Simulation summary

Calculations on a Co atom occupying a Ga lattice site (CoGa) in wurtzite gallium nitride with r²SCAN (remark: this charge state isn't settled) yield a Bader charge of the Co atom (defect charge +1) of 1.46 e. Calculations on a top Co atom (originally bonded to 5 Cl) carrying 2 CH3CN on CoCl2(10-14) (1.49 nm^2 surface supercell) with r2SCAN+rVV10 yield a Bader charge of the Co atom of 1.32 e, a total Bader charge of the ligands of 0.10 e, an outward displacement of the Co atom of 0.30 Å, a length of the Co atom's shortest bond to the surface of 2.36 Å and a number of the Co atom's remaining bonds to the surface of 4. Calculations on the added Co atom (originally bonded to 3 Co) carrying 2 Cl and 1 NH3 on Co(0001) with an adatom (1.31 nm² cell) with r2SCAN+rVV10 (remark: a state may be metastable) yield a Bader charge of the Co atom of 0.57 e, a total Bader charge of the ligands of -1.12 e, an outward displacement of the Co atom of 0.14 Å, a length of the Co atom's shortest bond to the surface of 2.26 Å and a number of the Co atom's remaining bonds to the surface of 3. Calculations on a Co atom occupying an Al lattice site (CoAl) in zinc-blende aluminum phosphide with r²SCAN yield a Bader charge of the Co atom (defect charge +1) of 0.48 e, a Bader charge of the Co atom (defect charge 0) of 0.57 e and a Bader charge of the Co atom (defect charge -1) of 0.63 e. Calculations on a Co interstitial defect (Co_i) in BN (boron nitride) (#216) with r²SCAN yield a Bader charge of the Co atom (defect charge +3) of 0.90 e, a Bader charge of the Co atom (defect charge +2) of 0.74 e, a Bader charge of the Co atom (defect charge +1) of 0.52 e, a Bader charge of the Co atom (defect charge 0) of 0.36 e and a Bader charge of the Co atom (defect charge -1) of 0.03 e. Calculations on a Co atom occupying a Zr lattice site (CoZr) in ordered Hf0.5Zr0.5O2 (#65) with r²SCAN yield a Bader charge of the Co atom (defect charge +2) of 1.80 e, a Bader charge of the Co atom (defect charge +1) of 1.79 e, a Bader charge of the Co atom (defect charge 0) of 1.72 e, a Bader charge of the Co atom (defect charge -2) of 1.42 e and a Bader charge of the Co atom (defect charge -3) of 1.00 e.